Simulation summary

Formula	Case	Method	Remark	Result
hydroxylated wurtzite ZnO(10-10), with 3.0 terminal OH, 3.0 bridging OH and 3.0 H2O per nm²	reaction O-H* + TiCl4 → O-TiCl3* + HCl (first ligand exchange), 1.34 nm² surface cell	transition-state theory on RPBE//r2SCAN+rVV10	r2SCAN+rVV10 missed its lab check on barriers; a lower path may exist; other bonds change too	base-10 logarithm of the per-site rate (s⁻¹, per free site) of barrier crossing from the gas at 1 Torr and 400 °C -4.7
Pt(111) clean surface	reaction MoO2Cl2 → MoOCl2* + O* (dissociative adsorption), 1.07 nm² surface cell	transition-state theory on RPBE//r2SCAN+rVV10	r2SCAN+rVV10 missed its lab check on barriers; its electronic state is in doubt; other bonds change too	base-10 logarithm of the per-site rate (s⁻¹, per free site) of barrier crossing from the gas at 1 Torr and 100 °C -21.3; base-10 logarithm of the per-site rate (s⁻¹, per free site) of barrier crossing from the gas at 1 Torr and 200 °C -16.8; base-10 logarithm of the per-site rate (s⁻¹, per free site) of barrier crossing from the gas at 1 Torr and 300 °C -13.8; base-10 logarithm of the per-site rate (s⁻¹, per free site) of barrier crossing from the gas at 1 Torr and 400 °C -11.7
AlF₃ (amorphous)	ligand transfer F* + HCl → Cl* + HF, which hands Cl to a top Al atom (originally bonded to 5 F), 1.39 nm² surface cell	transition-state theory on rev-vdW-DF2//r2SCAN+rVV10	r2SCAN+rVV10 missed its lab check on barriers; a higher saddle may lie on the way; one site of one small amorphous model; the barrier may be largely the molecule's release from another site; the products lie above the transition state	log10 of the rate per empty site in s⁻¹ for gas-phase reactant at 1 Torr crossing the barrier at 150 °C 0.3; log10 of the rate per empty site in s⁻¹ for gas-phase reactant at 1 Torr crossing the barrier at 250 °C 0.7; log10 of the rate per empty site in s⁻¹ for gas-phase reactant at 1 Torr crossing the barrier at 350 °C 1.0; log10 of the rate constant (s⁻¹) from the adsorbed state at 150 °C 2.9; log10 of the rate constant (s⁻¹) from the adsorbed state at 250 °C 4.8; log10 of the rate constant (s⁻¹) from the adsorbed state at 350 °C 6.1
β-Si₃N₄ (0001) surface with NH₂ and NH densities of 6.0 and 6.0 nm⁻², respectively	reaction N-AlEt2* + NH3 → N-AlEt(NH2)* + C2H6 (co-reactant's ligand exchange; following N-H* + AlEt3 → N-AlEt2* + C2H6; the grafted Al is bonded to one N and two NH2 of the surface), 1.50 nm² surface cell	transition-state theory on ωB97M-V//r2SCAN+rVV10	r2SCAN+rVV10 missed its lab check on barriers; a higher saddle may lie on the way; a lower path may exist	base-10 logarithm of the per-site rate (s⁻¹, per free site) of barrier crossing from the gas at 1 Torr and 100 °C -17.3; base-10 logarithm of the per-site rate (s⁻¹, per free site) of barrier crossing from the gas at 1 Torr and 200 °C -13.1; base-10 logarithm of the per-site rate (s⁻¹, per free site) of barrier crossing from the gas at 1 Torr and 300 °C -10.4; base-10 logarithm of the per-site rate (s⁻¹, per free site) of barrier crossing from the gas at 1 Torr and 400 °C -8.5; log10 of the rate constant in s⁻¹ from the adsorbed state at 100 °C -11.3; log10 of the rate constant in s⁻¹ from the adsorbed state at 200 °C -6.4
bare rutile SnO2(110)	etch step CH3F(g) → CH3 (on 1 O) + F (on 1 Sn) (CH3F breaking its C-F bond), 1.29 nm² cell	transition-state theory on RPBE//r2SCAN+rVV10	not checked against measurements; sensitive to the slab's thickness	log10 reaction rate (s⁻¹ per free site, from gas, 1 Torr, 250 °C) -11.0; log10 reaction rate (s⁻¹ per free site, from gas, 1 Torr, 600 °C) -5.5; log10 of the rate constant in s⁻¹ for reaction from the adsorbed state at 25 °C -13.1; log10 of the rate constant in s⁻¹ for reaction from the adsorbed state at 250 °C -2.5
otherwise hydrogen-terminated 4H-SiC(0001) surface with steps one bilayer high	reaction SiH3CH3(g) → SiH2CH3* + H* (dissociative adsorption; SiH2CH3 goes to the C atom and H to the Si atom) at an atom of a step's edge and a top atom bonded to it (bare C and bare Si), 2.62 nm² surface cell	transition-state theory on ωB97M-V//r2SCAN+rVV10	r2SCAN+rVV10 missed its lab check on barriers	base-10 logarithm of the per-site rate (s⁻¹, per free site) of barrier crossing from the gas at 1 Torr and 1100 °C 2.7; base-10 logarithm of the per-site rate (s⁻¹, per free site) of barrier crossing from the gas at 1 Torr and 1350 °C 2.6; base-10 logarithm of the per-site rate (s⁻¹, per free site) of barrier crossing from the gas at 1 Torr and 1600 °C 2.6; log10 of the rate constant in s⁻¹ from the adsorbed state at 1100 °C 10.8; log10 of the rate constant in s⁻¹ from the adsorbed state at 1350 °C 10.9; log10 of the rate constant in s⁻¹ from the adsorbed state at 1600 °C 11.0
bare anatase TiO2(101)	etch step CH2F2(g) → CH2F (on 1 O and 1 Ti) + F (on 1 Ti) (CH2F2 breaking its C-F bond), 1.16 nm² cell	transition-state theory on r2SCAN+rVV10	not checked against measurements	log10 reaction rate (s⁻¹ per free site, from gas, 1 Torr, 25 °C) -11.0; log10 reaction rate (s⁻¹ per free site, from gas, 1 Torr, 250 °C) -5.6; log10 reaction rate (s⁻¹ per free site, from gas, 1 Torr, 600 °C) -2.6; log10 of the rate constant in s⁻¹ for reaction from the adsorbed state at 25 °C -9.6; log10 of the rate constant in s⁻¹ for reaction from the adsorbed state at 250 °C -0.4; log10 of the rate constant in s⁻¹ for reaction from the adsorbed state at 600 °C 4.5
H-covered AlN(0001̄) surface	reaction H(g) + H* → H2(g) (abstraction by a radical) at a surface N atom, 75% H coverage of the top-layer atoms, lateral cell area 1.00 nm²	transition-state theory on RPBE//r2SCAN+rVV10	r2SCAN+rVV10 missed its lab check on barriers	base-10 logarithm of the per-site rate (s⁻¹, per free site) of barrier crossing from the gas at 1 Torr and 1100 °C 4.7; base-10 logarithm of the per-site rate (s⁻¹, per free site) of barrier crossing from the gas at 1 Torr and 1350 °C 4.8; base-10 logarithm of the per-site rate (s⁻¹, per free site) of barrier crossing from the gas at 1 Torr and 1600 °C 5.0
amorphous SiO2 with 4.1 OH per nm²	reaction O-H* + Si(nPr)Cl3 → O-Si(nPr)Cl2* + HCl (first ligand exchange), 1.45 nm² cell	transition-state theory on ωB97M-V//r2SCAN+rVV10	r2SCAN+rVV10 missed its lab check on barriers; a higher saddle may lie on the way; one patch of a glass that a learned potential made	base-10 logarithm of the per-site rate (s⁻¹, per free site) of barrier crossing from the gas at 1 Torr and 100 °C -8.5; base-10 logarithm of the per-site rate (s⁻¹, per free site) of barrier crossing from the gas at 1 Torr and 200 °C -7.0; base-10 logarithm of the per-site rate (s⁻¹, per free site) of barrier crossing from the gas at 1 Torr and 300 °C -6.0; base-10 logarithm of the per-site rate (s⁻¹, per free site) of barrier crossing from the gas at 1 Torr and 400 °C -5.3; log10 of the rate constant in s⁻¹ from the adsorbed state at 100 °C -6.6; log10 of the rate constant in s⁻¹ from the adsorbed state at 200 °C -2.8
Si(111):H	reaction SnCl4(g) + H* → SnCl3* + HCl(g) (exchange with a surface group; the two bonds swap partners) at a surface Si atom, 1.15 nm² supercell	transition-state theory on HSE06-D3(BJ)//r2SCAN+rVV10 with a ωB97M-V cluster correction	not checked against measurements; other bonds change too	log10 reaction rate (s⁻¹ per free site, from the gas, 1 Torr, 400 °C) -10.1; log10 reaction rate (s⁻¹ per free site, from the gas, 1 Torr, 600 °C) -7.3; log10 reaction rate (s⁻¹ per free site, from the gas, 1 Torr, 800 °C) -5.5; log10 reaction rate (s⁻¹ per free site, from the gas, 1 Torr, 1000 °C) -4.2; log10 of the rate constant (s⁻¹) for reaction from the adsorbed state at 400 °C -1.9; log10 of the rate constant (s⁻¹) for reaction from the adsorbed state at 600 °C 1.5
clean Si(001)-2×1 with a single Ge atom immediately beneath the site	reaction SiH3CH3(g) → SiH2CH3* + H* (dissociative adsorption) at the two atoms of one dimer (bare Si and bare Si), 2.36 nm² surface cell	transition-state theory on r2SCAN+rVV10	this method missed its lab check on barriers	base-10 logarithm of the per-site rate (s⁻¹, per free site) of barrier crossing from the gas at 1 Torr and 400 °C 3.5; base-10 logarithm of the per-site rate (s⁻¹, per free site) of barrier crossing from the gas at 1 Torr and 600 °C 3.2; base-10 logarithm of the per-site rate (s⁻¹, per free site) of barrier crossing from the gas at 1 Torr and 800 °C 3.0; base-10 logarithm of the per-site rate (s⁻¹, per free site) of barrier crossing from the gas at 1 Torr and 1000 °C 2.9; log10 of the rate constant in s⁻¹ from the adsorbed state at 400 °C 10.0; log10 of the rate constant in s⁻¹ from the adsorbed state at 600 °C 10.5
fluorinated monoclinic ZrO2(-111), with 18.0 F per nm²	ligand transfer F* + AlCl(CH3)2 → Cl* + AlF(CH3)2, which hands Cl to a top Zr atom (originally bonded to 5 F and 3 O), 1.33 nm² cell	transition-state theory on r2SCAN+rVV10	this method missed its lab check on barriers; a higher saddle may lie on the way; the barrier may be largely the molecule's release from another site; the products lie above the transition state; the starting site has a lower form; the surface is metastable, as it has a lower form	log10 of the rate per empty site in s⁻¹ for gas-phase reactant at 1 Torr crossing the barrier at 350 °C 4.4; log10 of the rate constant (s⁻¹) from the adsorbed state at 150 °C 3.7; log10 of the rate constant (s⁻¹) from the adsorbed state at 250 °C 5.4; log10 of the rate constant (s⁻¹) from the adsorbed state at 350 °C 6.7
Ge(100)-(2×1), with one H on each dimer atom	etch step (*Ge)2(*GeH)GeF + HF(g) → (*Ge)2GeF2 + *GeH2 (HF breaking the Ge-Ge dimer bond), 1.28 nm² cell	transition-state theory on r2SCAN+rVV10	this method missed its lab check on barriers	log10 reaction rate (s⁻¹ per free site, from gas, 1 Torr, 25 °C) -11.8; log10 reaction rate (s⁻¹ per free site, from gas, 1 Torr, 250 °C) -5.2; log10 reaction rate (s⁻¹ per free site, from gas, 1 Torr, 600 °C) -1.7; log10 of the rate constant in s⁻¹ for reaction from the adsorbed state at 25 °C -10.0; log10 of the rate constant in s⁻¹ for reaction from the adsorbed state at 250 °C -0.2; log10 of the rate constant in s⁻¹ for reaction from the adsorbed state at 600 °C 5.0
clean GaN(101̄0) surface with one substitutional scandium atom at the nearest like top-layer site not directly bonded to the reacting site	reaction NH3(g) → NH2* + H* (dissociative adsorption; NH2 goes to the Ga atom and H to the N atom) at two bonded surface atoms (bare Ga and bare N), 1.32 nm² surface cell	transition-state theory on RPBE//r2SCAN+rVV10	r2SCAN+rVV10 missed its lab check on barriers	base-10 logarithm of the per-site rate (s⁻¹, per free site) of barrier crossing from the gas at 1 Torr and 1100 °C 3.1
otherwise H-terminated Ge(001)-(2×1)	reaction GeH4(g) → GeH3* + H* (dissociative adsorption; GeH3 goes to the Ge atom and H to the Sn atom) at the two atoms of one dimer (bare Ge and bare Sn), 2.56 nm² surface cell	transition-state theory on r2SCAN+rVV10	this method missed its lab check on barriers	base-10 logarithm of the per-site rate (s⁻¹, per free site) of barrier crossing from the gas at 1 Torr and 300 °C -2.3; base-10 logarithm of the per-site rate (s⁻¹, per free site) of barrier crossing from the gas at 1 Torr and 400 °C -1.5; base-10 logarithm of the per-site rate (s⁻¹, per free site) of barrier crossing from the gas at 1 Torr and 500 °C -0.9; log10 of the rate constant in s⁻¹ from the adsorbed state at 300 °C 4.3; log10 of the rate constant in s⁻¹ from the adsorbed state at 400 °C 5.5; log10 of the rate constant in s⁻¹ from the adsorbed state at 500 °C 6.4
clean Si(001)-2×1, with one As atom in the nearest like top site that isn't bonded to the site	reaction SiH3CH3(g) → SiH2CH3* + H* (dissociative adsorption) at the two atoms of one dimer (bare Si and bare Si), 2.36 nm² cell	transition-state theory on RPBE//r2SCAN+rVV10	r2SCAN+rVV10 missed its lab check on barriers	base-10 logarithm of the per-site rate (s⁻¹, per free site) of barrier crossing from the gas at 1 Torr and 400 °C -1.1; base-10 logarithm of the per-site rate (s⁻¹, per free site) of barrier crossing from the gas at 1 Torr and 600 °C -0.4; base-10 logarithm of the per-site rate (s⁻¹, per free site) of barrier crossing from the gas at 1 Torr and 800 °C 0.1; base-10 logarithm of the per-site rate (s⁻¹, per free site) of barrier crossing from the gas at 1 Torr and 1000 °C 0.5
fluorinated bixbyite In₂O₃(111) with 3.4 F/nm²	ligand transfer F* + SiHCl(CH3)2 → H* + SiFCl(CH3)2, which hands H to a top In atom (originally bonded to 3 O and 3 F), 1.78 nm² surface cell	transition-state theory on HSE06-D3(BJ)//r2SCAN+rVV10	r2SCAN+rVV10 missed its lab check on barriers	log10 of the rate per empty site in s⁻¹ for gas-phase reactant at 1 Torr crossing the barrier at 150 °C -3.9; log10 of the rate per empty site in s⁻¹ for gas-phase reactant at 1 Torr crossing the barrier at 250 °C -3.1; log10 of the rate per empty site in s⁻¹ for gas-phase reactant at 1 Torr crossing the barrier at 350 °C -2.5; log10 of the rate constant (s⁻¹) from the adsorbed state at 150 °C 2.1; log10 of the rate constant (s⁻¹) from the adsorbed state at 250 °C 4.0; log10 of the rate constant (s⁻¹) from the adsorbed state at 350 °C 5.4
Cl-covered Si(001)-2×1, with one P atom just under the site	reaction GeH4(g) + Cl* → H* + GeH3Cl(g) (exchange with a surface group; the two bonds swap partners) at a surface Si atom, 2.36 nm² cell	transition-state theory on r2SCAN+rVV10	not checked against measurements; a lower path may exist	base-10 logarithm of the per-site rate (s⁻¹, per free site) of barrier crossing from the gas at 1 Torr and 400 °C -7.4; base-10 logarithm of the per-site rate (s⁻¹, per free site) of barrier crossing from the gas at 1 Torr and 600 °C -4.8; base-10 logarithm of the per-site rate (s⁻¹, per free site) of barrier crossing from the gas at 1 Torr and 800 °C -3.1; base-10 logarithm of the per-site rate (s⁻¹, per free site) of barrier crossing from the gas at 1 Torr and 1000 °C -1.9
bare MgO(100)	etch step SOCl2(g) → Cl (on 1 Mg) + SOCl (on 2 Mg and 1 O) (SOCl2 breaking its S-Cl bond), 1.41 nm² cell	transition-state theory on r2SCAN+rVV10	not checked against measurements; a lower path may exist	log10 reaction rate (s⁻¹ per free site, from gas, 1 Torr, 250 °C) 0.5; log10 reaction rate (s⁻¹ per free site, from gas, 1 Torr, 600 °C) 0.6; log10 of the rate constant in s⁻¹ for reaction from the adsorbed state at 25 °C 0.2; log10 of the rate constant in s⁻¹ for reaction from the adsorbed state at 250 °C 5.4; log10 of the rate constant in s⁻¹ for reaction from the adsorbed state at 600 °C 8.1
(0001)-oriented GaN with an otherwise H-terminated surface and one Si in place of the nearest top atom of the same kind that is not bound to the reacting site	reaction NH3(g) + CH3* → NH2* + CH4(g) (exchange with a surface group; the molecule's H atom bonds to the surface group's C atom, and the rest of the molecule stays on the surface) at a surface Ga atom, θ(H) = 3/4, H adsorbed on a neighbouring Ga atom, in-plane cell area 1.05 nm²	transition-state theory on rev-vdW-DF2//r2SCAN+rVV10	not checked against measurements	base-10 logarithm of the per-site rate (s⁻¹, per free site) of barrier crossing from the gas at 1 Torr and 700 °C 3.5; base-10 logarithm of the per-site rate (s⁻¹, per free site) of barrier crossing from the gas at 1 Torr and 900 °C 3.3; base-10 logarithm of the per-site rate (s⁻¹, per free site) of barrier crossing from the gas at 1 Torr and 1100 °C 3.1; log10 of the rate constant in s⁻¹ from the adsorbed state at 700 °C 6.0; log10 of the rate constant in s⁻¹ from the adsorbed state at 900 °C 7.2; log10 of the rate constant in s⁻¹ from the adsorbed state at 1100 °C 8.0
LaF₃ (0001) surface	ligand transfer F* + SiCl(CH3)3 → Cl* + SiF(CH3)3, which hands Cl to a top La atom (originally bonded to 9 F), 1.33 nm² surface cell	transition-state theory on RPBE//r2SCAN+rVV10	r2SCAN+rVV10 missed its lab check on barriers	log10 of the rate per empty site in s⁻¹ for gas-phase reactant at 1 Torr crossing the barrier at 150 °C -19.6; log10 of the rate per empty site in s⁻¹ for gas-phase reactant at 1 Torr crossing the barrier at 250 °C -15.9; log10 of the rate per empty site in s⁻¹ for gas-phase reactant at 1 Torr crossing the barrier at 350 °C -13.5
InF₃ (011̄2) surface	ligand transfer F* + BCl3 → Cl* + BFCl2, which hands Cl to a top In atom (originally bonded to 6 F), 1.17 nm² surface cell	transition-state theory on RPBE//r2SCAN+rVV10	r2SCAN+rVV10 missed its lab check on barriers; a lower path may exist; the saddle may be that of another motion	log10 of the rate per empty site in s⁻¹ for gas-phase reactant at 1 Torr crossing the barrier at 150 °C -3.4; log10 of the rate per empty site in s⁻¹ for gas-phase reactant at 1 Torr crossing the barrier at 250 °C -2.5; log10 of the rate per empty site in s⁻¹ for gas-phase reactant at 1 Torr crossing the barrier at 350 °C -1.8